At the r2SCAN+U level, titanium ruthenium oxide (TiRuO4) (space group I4_1md) shows a calculated electronic band gap of 1.26 eV.